Simulation summary

At the r2SCAN+rVV10 level, 2H-MoS₂ (P63/mmc) substitutionally doped with bromine to 5.8×10²⁰ cm⁻³ (1.56% of the sulfur sites) (bulk layered crystal, periodic array of neutral dopants, at the undoped r2SCAN+rVV10 lattice, a competing form, site symmetry 3m) (remark: not checked against measurements) shows an energy relative to the preferred form with site symmetry m of 0.04 eV, an average Br nearest-neighbor distance of 2.633 Å, a shift of Br away from its nominal lattice site of 0.28 Å and a M_tot per dopant of 0.89 μB.

At the DFT-r2SCAN level, β-Ga₂O₃:B (C2/m, [B] = 6.3×10²⁰ cm⁻³, on 1.67% of Ga sites) (periodic array of neutral dopants, site beside 4 O, at the undoped r2SCAN lattice, a competing form, site symmetry m) (remark: not checked against measurements) shows an energy relative to the preferred form with site symmetry m of 0.13 eV, an average B nearest-neighbor distance of 1.534 Å, a length of the shortest bond to boron of 1.510 Å, a longest first-neighbour distance around the boron atom of 1.596 Å and a shift of B away from its nominal lattice site of 0.05 Å.

At the DFT-r2SCAN level, rhombohedral InGaZnO₄ (R3m) with Sb substituting for 11.1% of the Ga (1.4×10²¹ dopants per cm³) (crystal with Ga and Zn in separate layers, periodic array of neutral dopants, at the undoped r2SCAN lattice, a competing form, site symmetry 1) (remark: not checked against measurements) shows an energy relative to the preferred form with site symmetry m of 0.01 eV, an average Sb nearest-neighbor distance of 2.245 Å, a length of the shortest bond to antimony of 1.991 Å, a longest first-neighbour distance around the antimony atom of 3.055 Å and a shift of Sb away from its nominal lattice site of 0.35 Å.